{"compound": "GeSiC", "space_group": "P1", "system": "neutral Ge vacancy (site 1 of 4), 48-atom cell, from the pure elements", "method": "r²SCAN", "formation energy E_f [eV]": -0.60}
{"compound": "Pb7SeTe6", "space_group": "No. 139", "system": "point defect Va_Pb^× (site 3 of 4), relative to the pure elements, supercell of 28 atoms", "method": "AM05", "remark": "doubtful: it includes the strain energy of another functional's geometry", "formation energy E_f [eV]": 1.60}
{"compound": "BHf2Te", "space_group": "No. 166", "system": "point defect Va_Te^×, relative to the pure elements, supercell of 28 atoms", "method": "GGA-PBEsol", "formation energy E_f [eV]": 2.50}
{"compound": "Ba2CuGa3Ge4", "space_group": "No. 115", "system": "point defect Ge_i^×, relative to the pure elements, supercell of 30 atoms", "method": "r²SCAN", "formation energy E_f [eV]": 1.65}
{"compound": "NiSi8Ti5Zr2", "space_group": "No. 6", "system": "point defect Va_Si^× (site 3 of 8), relative to the pure elements, supercell of 32 atoms", "method": "PET-MAD-S 1.6 (machine-learned potential)", "formation energy E_f [eV]": 1.48}
{"compound": "Al2Fe5", "space_group": "No. 166", "system": "point defect Va_Fe^× (site 2 of 3), supercell of 28 atoms, under iron-rich conditions", "method": "HSE06", "remark": "doubtful: it includes the strain energy of another functional's geometry", "formation energy E_f [eV]": 1.07}
{"compound": "CuGa2InO4", "space_group": "No. 12", "system": "point defect Ga_Cu^×, relative to the pure elements, supercell of 32 atoms", "method": "PET-OMAD-S (machine-learned potential)", "formation energy E_f [eV]": -0.89}
{"compound": "copper(II) selenate (CuSeO4)", "space_group": "No. 15", "system": "point defect Va_Se^×, relative to the pure elements, supercell of 36 atoms", "method": "GGA-PBEsol", "remark": "doubtful", "formation energy E_f [eV]": 3.55}
{"compound": "CrMnNb2", "space_group": "No. 123", "system": "point defect Va_Nb^×, relative to the pure elements, supercell of 32 atoms", "method": "GGA-PBEsol", "formation energy E_f [eV]": 4.69}
{"compound": "K3NaMo2O8", "space_group": "P-3m1", "system": "neutral F interstitial, 42-atom cell, from the pure elements", "method": "LDA", "remark": "doubtful: it includes the strain energy of another functional's geometry", "formation energy E_f [eV]": -1.41}
{"compound": "Cd3S4Se3Zn4", "space_group": "No. 160", "system": "point defect O_i^×, relative to the pure elements, supercell of 42 atoms", "method": "LDA", "remark": "doubtful: it includes the strain energy of another functional's geometry", "formation energy E_f [eV]": -0.24}
{"compound": "InGa3Al2Sb6", "space_group": "C2", "system": "neutral Sb-on-Ga antisite (site 1 of 3), 36-atom cell, from the pure elements", "method": "LDA", "remark": "doubtful: it includes the strain energy of another functional's geometry", "formation energy E_f [eV]": 1.44}
{"compound": "Ga2GeRh5", "space_group": "No. 55", "system": "point defect Ge_Ga^×, relative to the pure elements, supercell of 32 atoms", "method": "GGA-PBEsol", "formation energy E_f [eV]": 0.13}
{"compound": "Ba3MgY3Se8", "space_group": "R-3m", "system": "neutral Ba vacancy, 30-atom cell, from the pure elements", "method": "MACE-MPA-0 (machine-learned potential)", "formation energy E_f [eV]": 2.34}
{"compound": "AgPt12Zn3", "space_group": "No. 123", "system": "point defect Ag_Zn^× (site 1 of 2), relative to the pure elements, supercell of 32 atoms", "method": "GGA-PBEsol", "formation energy E_f [eV]": 1.54}
{"compound": "B3Cd5FO9", "space_group": "No. 8", "system": "point defect Va_Cd^× (next to 6 O), relative to the pure elements, supercell of 36 atoms", "method": "MACE-MPA-0 (machine-learned potential)", "formation energy E_f [eV]": 3.69}